First-principles data

AlRhLi4Ge2 (P-4m2) by r2SCAN -> shear modulus of elasticity 45 GPa, E 111 GPa
K2B5O4F9 (P1) by PBE -> formation energy per atom -2.78 eV/atom
WBaON2 (Pc) by r2SCAN -> average volume per atom 14.4 Å³ per atom
MgCaRb2F6 (Fm-3m) by TASK -> calculated min. direct gap minus E_g (TASK mGGA) 0.00 eV
Ni2KP2 (P4/mmm) by r2SCAN+rVV10 -> magnetic moment per atom 0.23 Bohr magnetons per atom
Co2MoV (Fm-3m) by r2SCAN -> maximum on-site magnetic moment 1.67 μB, net magnetization 1.07 T, absolute value of the spin polarization at E_F 69 %, lowest energy among non-FM spin configurations, referenced to FM 38.3 meV per magnetic atom
HfBa3S5 (I4/mcm) by PBE -> ρ 4.74 g/cm^3, energy above the convex hull of competing phases 59 meV atom⁻¹, E_coh 4.97 eV/atom
FeK3IF5 (P4/m) by HSE06 -> redshift of the HSE06 gap E_g upon FM alignment of the moments 1.43 eV, HSE06 band gap E_g for ferromagnetic ordering 2.46 eV